Simulation summary

At the r²SCAN level, Co$_4$Si$_4$Ti$_3$Zr (I4mm) shows a density of states within about 0.4 eV of the Fermi level of 0.642 states/eV per atom, a highest zone-centre vibration of the computed cell of 446.1 cm⁻¹ and an energy of mixing from ZrCoSi and TiCoSi in the P4/nmm structure of 18.39 meV/atom.

According to PBEsol+D3(BJ), F (C2/m) (remark: without LO-TO splitting) has a top optical phonon of 956 cm-1.